Simulation summary

DD-PBE0 on HSE06 geometries predicts that the Ti–Sr complex (Ti_{Hf}–Sr_{Hf}) in ordered Hf₀.₅Zr₀.₅O₂ [Pc, No. 7] (polar orthorhombic phase, Hf and Zr in alternate (001) planes, charge -1, spin 1/2, about C1 symmetry, nucleus: Hf with 7 O at 2.03 to 2.27 Å, 2.08 Å from the atom with the most spin) (remark: this charge is never the stable one; the isotropic part lacks core polarization) has a ¹⁷⁷Hf isotropic hyperfine parameter a_iso of -24.1 MHz and an axial part (A∥ − A_iso)/2 of the ¹⁷⁷Hf hyperfine tensor of 0.72 MHz. DFT-HSE06 gives Pd incorporated on the Hf sublattice in monoclinic HfO₂ (charge -1, spin 1/2, about C1 symmetry, nucleus: Hf with 7 O at 1.99 to 2.30 Å, 3.92 Å from the atom with the most spin) (remark: hardly checked against measurements for such a metal; the isotropic part lacks core polarization) a ¹⁷⁷Hf isotropic hyperfine parameter a_iso of 8.92 MHz and an axial part (A∥ − A_iso)/2 of the ¹⁷⁷Hf hyperfine tensor of 1.12 MHz.